According to DFT (PBE), Ba2AuGe (Pmma) has a calculated bandgap energy of 0.00 eV.

According to r2SCAN meta-GGA, La3Co4Ge2Si2 (I4/mmm, #139) has a volume per atom of 18.8 Å³ per atom.

At the golden rule with model ε(q) on k·p from HSE with spin-orbit coupling, exact exchange interpolated by composition level, AlIn3Sb4 subjected to a strain of −1.3% shows a log10 of the direct eeh Auger coefficient of -28.37 cm⁶/s and a log10 of the phononless hole Auger coefficient of -28.49 cm⁶/s.

At the r²SCAN+rVV10 level, LiBiO2 (R-3m, #166) shows a density of 7.83 g/cm³, a formation energy with respect to competing phases of 191 meV/atom and a cohesive energy of 3.91 eV/atom.

At the r2SCAN meta-GGA level, CaAlTaO5 (C2/c) shows an E_f of -3.32 eV/atom.

At the PBEsol level, Si: the Si(001) surface with 1 N, 2 O and 2 H added, structure 251ba1 shows an energy difference ΔE with respect to the starting configuration of -1.84 eV.

At the r²SCAN+rVV10 level, LiTlCl4 (P21/c) shows a density of 4.13 g/cm³, a formation energy with respect to competing phases of 16 meV/atom and a cohesive energy of 2.86 eV/atom.

At the r2SCAN meta-GGA level, AcCuSe2 (Cmc21, #36) shows a volume per atom of 25.2 Å³ per atom.

At the r2SCAN meta-GGA level, tungsten monoboride (WB) (I41/amd, #141) shows an E_f of 0.83 eV/atom. When WB (α, tetragonal Bg α-MoB-type, I41/amd) is measured, the formation enthalpy is -63 kJ/mol (298 K).

At the r²SCAN+rVV10 level, BaCu2O2 (I41/amd, #141) shows a magnetic moment of 0.00 μB per atom.

According to r²SCAN, zinc-doped GaSb with a dopant concentration of 10^19.35 cm⁻³, annealed at 350 °C after growth at 400 °C, an anion share of 0.5 and a hydrogen partial pressure of 10^−4 bar has a log10 of the p-type carrier density in 1/cm³ of 19.35, a log10 of the solid solubility limit in atoms/cm³ of 20.52 and a supersaturation of the dopant of -0.524 eV.

According to r2SCAN meta-GGA, ErRh2B2C (I4/mmm, #139) has a volume per atom of 12.1 Å³ per atom.

At the r2SCAN meta-GGA level, Rb3MgH5 (P4/mmm) shows a magnetic moment of 0.00 μB per atom.

At the r²SCAN+D4 level, kyawthuite (BiSbO4) (C2/c) shows a density of 8.43 g/cm³ and a formation energy with respect to competing phases of -78 meV/atom.

At the r2SCAN meta-GGA level, Ti4(CN2)N4 (Immm, #71) (remark: the magnetic order is undecided) shows a maximum on-site magnetic moment of 0.17 Bohr magnetons, a saturation magnetization of 0.05 T, a magnitude of the spin polarization at the Fermi level of 4 % and a lowest energy among non-FM spin configurations, referenced to FM of 1 meV per magnetic atom.

According to HSE06 hybrid DFT, RbAlF4 (P4/mbm) has a calculated bandgap energy of 9.53 eV.

At the vdW-DF3-opt2 level, the (110) surface of Cs2NaBiCl6 (Fm-3m) shows an E_surf of 0.27 J m⁻².

At the LDA (charged gate) level, H|Si2Ge1|H with 20×10¹² electrons per cm² shows a ΔE_g (Stark) of -84 meV and a capacitive effective thickness of 1.65 nm.

According to r2SCAN meta-GGA, LuPt2Si2 (C2/m, #12) has an E_f of -1.05 eV/atom.

At the DFT (PBEsol) level, TiNiSi-type LaPdSn shows a magnetic moment of 0.00 μB per atom.

According to the study of a defect (r²SCAN+rVV10, against HSE06's band edges), H_{i} in BaSrScAlPo5 (Cmc21, #36) has an E_form (mid-gap Fermi level, growth conditions favoring the defect) of 1.57 eV and a formation energy of H_i⁺ at the VBM of 1.06 eV.

According to DFT (PBE), Ti2InB2 (P-6m2, #187) has an E_f of -0.74 eV/atom.

According to r2SCAN meta-GGA, the (103) surface of AcCuSi3 (I4mm) has an E_surf of 0.95 J m⁻².

According to DFT (PBEsol), (2/3 CF3 + 1/3 CH3)/Ge(111) (ε = +1%) has a ΔE_graft of 0.693 eV per site.